First-principles data

## alpha-quartz SiO<sub>2</sub>, B<sub>Si</sub>–P<sub>Si</sub> pair, net spin 1 μB at charge -1 and 0 μB at charge -2, in a metastable form at charge -2
HISS results
remark: one charge is never the lowest (negative U); the pair isn't bound at some charges; such values missed their lab check
energy released on relaxing charge state -1 from the equilibrium geometry of charge state -2 to its own: 2.50 eV
S (q = -1, from the q = -2 geometry): 52
effective harmonic phonon energy of the q = -1 potential energy curve in the -1/-2 configuration coordinate diagram: 44 meV
energy released on relaxing charge state -2 from the equilibrium geometry of charge state -1 to its own: 2.51 eV
S (q = -2, from the q = -1 geometry): 81
effective harmonic phonon energy of the q = -2 potential energy curve in the -1/-2 configuration coordinate diagram: 28 meV

## wurtzite AlN in #186, Mg<sub>Al</sub>–V<sub>Al</sub> pair, net spin 2 μB at charge 0 and 3 μB at charge -1
HISS results
remark: the spin is unsure; may be a broken-symmetry spin state; such values missed their lab check
energy released on relaxing charge state 0 from the equilibrium geometry of charge state -1 to its own: 0.84 eV
S (q = 0, from the q = -1 geometry): 13
effective harmonic phonon energy of the q = 0 potential energy curve in the 0/-1 configuration coordinate diagram: 57 meV
energy released on relaxing charge state -1 from the equilibrium geometry of charge state 0 to its own: 0.63 eV
S (q = -1, from the q = 0 geometry): 9.5
effective harmonic phonon energy of the q = -1 potential energy curve in the 0/-1 configuration coordinate diagram: 56 meV

## monoclinic ZrO2 in P21/c, Pt on Zr's site, net spin 1 μB at charge -1 and 0 μB at charge -2, in a metastable form at charge -1
DD-r²SCAN results
remark: one charge is never the lowest (negative U); such values missed their lab check
energy released on relaxing charge state -1 from the equilibrium geometry of charge state -2 to its own: 1.04 eV
S (q = -1, from the q = -2 geometry): 32
effective harmonic phonon energy of the q = -1 potential energy curve in the -1/-2 configuration coordinate diagram: 27 meV
energy released on relaxing charge state -2 from the equilibrium geometry of charge state -1 to its own: 1.09 eV
S (q = -2, from the q = -1 geometry): 32
effective harmonic phonon energy of the q = -2 potential energy curve in the -1/-2 configuration coordinate diagram: 28 meV

## 4H-SiC, vanadium atom occupying a silicon lattice site complexed with a carbon-site vacancy, on the hexagonal site of C and the hexagonal site of Si, net spin 1 μB at charge 0 and 0 μB at charge -1
HSE06 results
remark: the spin is unsure; a lower electronic state was found; such values missed their lab check
energy released on relaxing charge state 0 from the equilibrium geometry of charge state -1 to its own: 0.57 eV
S (q = 0, from the q = -1 geometry): 13
effective harmonic phonon energy of the q = 0 potential energy curve in the 0/-1 configuration coordinate diagram: 38 meV
energy released on relaxing charge state -1 from the equilibrium geometry of charge state 0 to its own: 0.66 eV
S (q = -1, from the q = 0 geometry): 13
effective harmonic phonon energy of the q = -1 potential energy curve in the 0/-1 configuration coordinate diagram: 46 meV

## diamond (C), C<sub>i</sub> defect, net spin 1 μB at charge -1 and 0 μB at charge -2, in a metastable form at charge -1
DD-r²SCAN results
remark: such values missed their lab check
energy released on relaxing charge state -1 from the equilibrium geometry of charge state -2 to its own: 0.08 eV
S (q = -1, from the q = -2 geometry): 0.87
effective harmonic phonon energy of the q = -1 potential energy curve in the -1/-2 configuration coordinate diagram: 89 meV
energy released on relaxing charge state -2 from the equilibrium geometry of charge state -1 to its own: 0.08 eV
S (q = -2, from the q = -1 geometry): 0.86
effective harmonic phonon energy of the q = -2 potential energy curve in the -1/-2 configuration coordinate diagram: 90 meV

## monoclinic HfO2 in P21/c, C on O's site next to La on Hf's site, on the O site with 3 Hf neighbours at a mean 2.08 Å, net spin 0 μB at charge +3 and 1 μB at charge +2
HISS results
remark: it has rearranged away from the named sites; such values missed their lab check
energy released on relaxing charge state +3 from the equilibrium geometry of charge state +2 to its own: 1.64 eV
S (q = +3, from the q = +2 geometry): 39
effective harmonic phonon energy of the q = +3 potential energy curve in the +3/+2 configuration coordinate diagram: 38 meV
energy released on relaxing charge state +2 from the equilibrium geometry of charge state +3 to its own: 1.44 eV
S (q = +2, from the q = +3 geometry): 33
effective harmonic phonon energy of the q = +2 potential energy curve in the +3/+2 configuration coordinate diagram: 39 meV

## β-Si<sub>3</sub>N<sub>4</sub> in #176, C<sub>Si</sub>–C<sub>Si</sub> pair, net spin 0 μB at charge -2 and 1 μB at charge -3, in a metastable form at charge -2
HISS results
remark: it has rearranged away from the named sites; one charge is never the lowest (negative U); such values missed their lab check
energy released on relaxing charge state -2 from the equilibrium geometry of charge state -3 to its own: 1.58 eV
energy released on relaxing charge state -3 from the equilibrium geometry of charge state -2 to its own: 2.36 eV

## sapphire (Al<sub>2</sub>O<sub>3</sub>), Li<sub>Al</sub> defect, net spin 1 μB at charge -1 and 0 μB at charge -2
HSE06 results
remark: such values missed their lab check
energy released on relaxing charge state -1 from the equilibrium geometry of charge state -2 to its own: 1.01 eV
S (q = -1, from the q = -2 geometry): 14
effective harmonic phonon energy of the q = -1 potential energy curve in the -1/-2 configuration coordinate diagram: 58 meV
energy released on relaxing charge state -2 from the equilibrium geometry of charge state -1 to its own: 1.51 eV
S (q = -2, from the q = -1 geometry): 21
effective harmonic phonon energy of the q = -2 potential energy curve in the -1/-2 configuration coordinate diagram: 66 meV

## zinc-blende GaAs in #216, Zn<sub>Ga</sub>–V<sub>Ga</sub> pair, net spin 0 μB at charge -2 and 1 μB at charge -3
r²SCAN results
remark: the same atoms are lower as another defect; the spin is unsure; the pair isn't bound at some charges; such values missed their lab check
energy released on relaxing charge state -2 from the equilibrium geometry of charge state -3 to its own: 0.05 eV
S (q = -2, from the q = -3 geometry): 4.2
effective harmonic phonon energy of the q = -2 potential energy curve in the -2/-3 configuration coordinate diagram: 9 meV
energy released on relaxing charge state -3 from the equilibrium geometry of charge state -2 to its own: 0.06 eV
S (q = -3, from the q = -2 geometry): 4.7
effective harmonic phonon energy of the q = -3 potential energy curve in the -2/-3 configuration coordinate diagram: 10 meV

## cubic Y<sub>2</sub>O<sub>3</sub>, Ni<sub>Y</sub> defect, on the Y site with 6 O neighbours at a mean 2.28 Å, net spin 2 μB at charge -1 and 1 μB at charge -2, in a metastable form at charge -2
DD-r²SCAN results
remark: such values missed their lab check
energy released on relaxing charge state -1 from the equilibrium geometry of charge state -2 to its own: 2.09 eV

## zircon (ZrSiO<sub>4</sub>), P<sub>Si</sub> defect, net spin 1 μB at charge -2 and 0 μB at charge -3, in a metastable form at charge -3
DD-r²SCAN results
remark: one charge is never the lowest (negative U); a lower electronic state was found; such values missed their lab check
energy released on relaxing charge state -2 from the equilibrium geometry of charge state -3 to its own: 1.33 eV
S (q = -2, from the q = -3 geometry): 29
effective harmonic phonon energy of the q = -2 potential energy curve in the -2/-3 configuration coordinate diagram: 40 meV
energy released on relaxing charge state -3 from the equilibrium geometry of charge state -2 to its own: 1.25 eV
S (q = -3, from the q = -2 geometry): 30
effective harmonic phonon energy of the q = -3 potential energy curve in the -2/-3 configuration coordinate diagram: 36 meV

## diamond cubic Si in #227, Se<sub>Si</sub>–F<sub>i</sub> pair, net spin 0 μB at charge +1 and 1 μB at charge 0
r²SCAN results
remark: it has rearranged away from the named sites; depends on the cell's size; such values missed their lab check
energy released on relaxing charge state +1 from the equilibrium geometry of charge state 0 to its own: 0.02 eV
S (q = +1, from the q = 0 geometry): 1.7
effective harmonic phonon energy of the q = +1 potential energy curve in the +1/0 configuration coordinate diagram: 10 meV
energy released on relaxing charge state 0 from the equilibrium geometry of charge state +1 to its own: 0.01 eV
S (q = 0, from the q = +1 geometry): 1.6
effective harmonic phonon energy of the q = 0 potential energy curve in the +1/0 configuration coordinate diagram: 9 meV

## sphalerite-type CdTe, Pd<sub>Cd</sub> defect, net spin 2 μB at charge 0 and 1 μB at charge -1
r²SCAN results
remark: such values missed their lab check
energy released on relaxing charge state 0 from the equilibrium geometry of charge state -1 to its own: 0.16 eV
S (q = 0, from the q = -1 geometry): 20
effective harmonic phonon energy of the q = 0 potential energy curve in the 0/-1 configuration coordinate diagram: 6 meV
energy released on relaxing charge state -1 from the equilibrium geometry of charge state 0 to its own: 0.16 eV
S (q = -1, from the q = 0 geometry): 20
effective harmonic phonon energy of the q = -1 potential energy curve in the 0/-1 configuration coordinate diagram: 7 meV

## wurtzite GaN, Li<sub>Ga</sub>–Mg<sub>Ga</sub> pair, net spin 1 μB at charge 0 and 2 μB at charge -1, in a metastable form at charge -1
HISS results
remark: a lower electronic state was found; such values missed their lab check
energy released on relaxing charge state 0 from the equilibrium geometry of charge state -1 to its own: 1.11 eV
S (q = 0, from the q = -1 geometry): 38
effective harmonic phonon energy of the q = 0 potential energy curve in the 0/-1 configuration coordinate diagram: 27 meV
energy released on relaxing charge state -1 from the equilibrium geometry of charge state 0 to its own: 1.16 eV
S (q = -1, from the q = 0 geometry): 37
effective harmonic phonon energy of the q = -1 potential energy curve in the 0/-1 configuration coordinate diagram: 29 meV